Within DFT-PBEsol, ScAlTe3 (space group R-3) is found to have an elastic stiffness constant C44 of 23.31 GPa, an E_mix (ref. Sc2Te3 and Al2Te3, both R-3) of 34.09 meV per atom, a VRH Poisson's ratio of 0.261, a longitudinal sound velocity vl (polycrystalline) of 3.575 km/s, a polycrystalline transverse sound velocity of 2.033 km/s and a Debye temperature derived from elastic moduli of 223.8 K.
Sr2Cu3Ga4Ge (space group P-4m2) was studied in SevenNet-0 (machine-learned potential), where its elastic stiffness constant C44 equals 8.18 GPa and its VRH Poisson's ratio equals 0.412.
Ca2MgS3 (space group P-3m1) was studied in PET-OMat-S (machine-learned potential), where its elastic stiffness constant C44 equals 42.62 GPa, its VRH Poisson's ratio equals 0.238, its longitudinal sound velocity vl (polycrystalline) equals 6.640 km/s, its polycrystalline transverse sound velocity equals 3.893 km/s and its Debye temperature derived from elastic moduli equals 462.7 K.
Within PET-OMat-S (machine-learned potential), La3CoGa3Sn2 (space group P-62m) is found to have an elastic stiffness constant C44 of 52.88 GPa, a VRH Poisson's ratio of 0.281, a longitudinal sound velocity vl (polycrystalline) of 3.854 km/s, a polycrystalline transverse sound velocity of 2.127 km/s and a Debye temperature derived from elastic moduli of 242.6 K.
Within DFT-PBEsol, In4AlP4Sb (space group Cm) (remark: doubtful: it relaxed to a cell whose proportions differ from the given one's by over 8%) is found to have an elastic stiffness constant C44 of 24.30 GPa, a VRH Poisson's ratio of 0.306, an empirical-model Hv of 4.148 GPa, a longitudinal sound velocity vl (polycrystalline) of 4.589 km/s, a polycrystalline transverse sound velocity of 2.424 km/s and a Debye temperature derived from elastic moduli of 272.3 K.
Within SevenNet-0+D3(BJ) (machine-learned potential), ScGe2TaO8 (space group I-4m2) is found to have an elastic stiffness constant C44 of 68.99 GPa, a largest normal-mode wavenumber at the simulation cell's Brillouin-zone center of 887.9 cm⁻¹, a VRH Poisson's ratio of 0.329, a longitudinal sound velocity vl (polycrystalline) of 7.168 km/s, a polycrystalline transverse sound velocity of 3.620 km/s and a Debye temperature derived from elastic moduli of 537.3 K.
Within MEAM (force field), Co3Pt (space group I4/mmm) is found to have an elastic stiffness constant C44 of 92.03 GPa, a VRH Poisson's ratio of 0.334, a longitudinal sound velocity vl (polycrystalline) of 5.079 km/s, a polycrystalline transverse sound velocity of 2.534 km/s and a Debye temperature derived from elastic moduli of 364.4 K.
Within MACE-MPA-0 (machine-learned potential), Ti3Nb2W2N7 (space group P3m1) is found to have an elastic stiffness constant C44 of 93.92 GPa and a VRH Poisson's ratio of 0.314.
Within DFT-PBEsol, boron phosphide (space group P4_2/mnm) is found to have an elastic stiffness constant C44 of 135.4 GPa, a VRH Poisson's ratio of 0.187, an empirical-model Hv of 18.53 GPa, a longitudinal sound velocity vl (polycrystalline) of 10.59 km/s, a polycrystalline transverse sound velocity of 6.570 km/s and a Debye temperature derived from elastic moduli of 936.7 K. As measured, BP (F-43m) has a Poisson's ratio of 0.19 and a Debye temperature of 982 K. As measured, BP (sphalerite, F-43m) has a microindentation hardness of 37 GPa (low-temperature form).
Within PET-OMat-S (machine-learned potential), Fe2Ni3Cu (space group P4/mmm) is found to have an elastic stiffness constant C44 of 113.7 GPa, a VRH Poisson's ratio of 0.303, a longitudinal sound velocity vl (polycrystalline) of 5.571 km/s, a polycrystalline transverse sound velocity of 2.963 km/s and a Debye temperature derived from elastic moduli of 440.5 K.
Fe2Pt3Ni (space group P4/mmm) was studied in EAM (force field), where its elastic stiffness constant C44 equals 87.90 GPa, its VRH Poisson's ratio equals 0.379, its longitudinal sound velocity vl (polycrystalline) equals 4.182 km/s, its polycrystalline transverse sound velocity equals 1.844 km/s and its Debye temperature derived from elastic moduli equals 265.2 K.
Na2Li2CaBi2 (space group R-3m) was studied in PET-OMAD-S (machine-learned potential), where its elastic stiffness constant C44 equals 16.73 GPa and its VRH Poisson's ratio equals 0.191.
Hf4Ti4C5 (space group R3m) was studied in PET-MAD-S 1.6 (machine-learned potential), where its elastic stiffness constant C44 equals 105.8 GPa and its VRH Poisson's ratio equals 0.178.
Within PET-OMAD-S (machine-learned potential), CdZn3Se3Te (space group R3m) is found to have an elastic stiffness constant C44 of 19.61 GPa, a largest normal-mode wavenumber at the simulation cell's Brillouin-zone center of 201.7 cm⁻¹, a VRH Poisson's ratio of 0.317, a longitudinal sound velocity vl (polycrystalline) of 3.947 km/s, a polycrystalline transverse sound velocity of 2.044 km/s and a Debye temperature derived from elastic moduli of 232.6 K.
Within PET-OMat-S (machine-learned potential), CaLaNi4Ge2 (space group P-6m2) is found to have an elastic stiffness constant C44 of 18.23 GPa, a VRH Poisson's ratio of 0.318, a longitudinal sound velocity vl (polycrystalline) of 4.423 km/s, a polycrystalline transverse sound velocity of 2.286 km/s and a Debye temperature derived from elastic moduli of 291.0 K.
Within DFT-PBEsol, BaThSb2 (space group R-3m) is found to have an elastic stiffness constant C44 of 39.15 GPa, a VRH Poisson's ratio of 0.269, a longitudinal sound velocity vl (polycrystalline) of 3.467 km/s, a polycrystalline transverse sound velocity of 1.950 km/s and a Debye temperature derived from elastic moduli of 195.1 K.